DFT results

At the r²SCAN+rVV10 level, Ba2Mn2Bi2O (space group P6_3/mmc) (absolute temperature 600 K) shows a lattice heat conductivity of 1.6 W/(m·K), a kL (no isotope scattering) of 1.7 W/(m·K), a lattice thermal conductivity κL for 100 nm grains of 1.3 W/(m·K), a lattice thermal diffusivity of 1.1 mm²/s, a constant-volume heat capacity of 1.44 MJ/(m³ K) and a heat-capacity-weighted relative anharmonic linewidth (% of phonon frequency) of 3.3.
At the r²SCAN+U level, Ca2FeTaO6 (space group P2_1/c) (absolute temperature 600 K) shows a lattice heat conductivity of 2.9 W/(m·K), a kL (no isotope scattering) of 2.9 W/(m·K), a lattice thermal conductivity κL for 100 nm grains of 2.5 W/(m·K), a lattice thermal diffusivity of 0.87 mm²/s, a constant-volume heat capacity of 3.31 MJ/(m³ K) and a heat-capacity-weighted relative anharmonic linewidth (% of phonon frequency) of 5.2.